Calculated properties

We ran PBE on ordered HgTe0.5S0.5 in R-3m and found that its formation energy is 0.04 eV/atom.

When CoCrGe2 in P21 (under uniaxial strain of -3% in the [001] direction, other dimensions fixed) is calculated with PBE, the density of states within about 0.2 eV of the Fermi level is 0.720 states/eV per atom, the spin polarisation near the Fermi level is -16.15 %, the largest spin moment on one atom is 0.799 μB, the energy relative to the unstrained cell is 10.02 meV/atom and the uniaxial stress, positive in tension is -8.418 GPa.

We ran r2SCAN on Cs2AgCr3F12 in R-3m and found that its net magnetic moment is 0.50 μB/atom.

We ran LDA on 1T-vanadium disulfide in P-3m1 (using the CrS2 cell parameters) and found that its theoretical band gap is 0.00 eV.